Calculated properties

With HSE06, we obtain for an atomically thin sheet of HfZrMoSe6 a theoretical band gap of 0.00 eV.
Calculations on CrCl2 (space group Pnn2) with optB88-vdW yield a net moment of 0.00 μB per atom.
Calculations on TiGeSiN4 (space group Pm) with PET-OMAD-S+D3(BJ) (machine-learned potential) yield a bulk modulus of 109 GPa.
With LDA, we obtain for In2AlSb3 (space group C222_1) (remark: doubtful: it includes the strain energy of another functional's geometry) an energy relative to the I-4m2 order of -4.838 meV/atom.
Calculations on Chevrel phase Mo6CaS8 (+0.8% uniaxial strain along [0001]) with revTPSS (remark: doubtful) yield a density of states within about 0.4 eV of the Fermi level of 0.448 states/eV per atom.
With MACE-MPA-0 (machine-learned potential), we obtain for CaO2 (space group I4/mmm) an energy of formation of -2.06 eV per atom. As measured, it has a formation enthalpy of -659.4 kJ/mol (298 K).
Calculations on NiCu4 (space group R-3m) with AM05 (remark: doubtful: it includes the strain energy of another functional's geometry) yield an energy of formation of 0.00 eV per atom.
Calculations on Nb2O5 (space group Cmmm) (+2% uniaxial strain along [001]) with HSE06@PBE yield a theoretical band gap of 3.35 eV. In the lab, Nb2O5 (phase not stated) shows a band gap of 3.4 eV (n-type).